First-principles data

Calculations on ZnSc2Zr (P4/mmm) with HSE (remark: doubtful: it includes the strain energy of another functional's geometry) yield a formation energy of -0.2 eV per atom.
With PET-OMAD-S (machine-learned potential), we obtain for In3GaAl2N6 (No. 156) a formation energy of -0.5 eV per atom.
With DFT-LDA, we obtain for ordered PbS0.2Se0.8 (No. 139) (remark: doubtful: it includes the strain energy of another functional's geometry) a formation energy of -0.5 eV per atom.
Calculations on KRbSnCl6 (No. 156) with r²SCAN yield a formation energy of -1.7 eV per atom.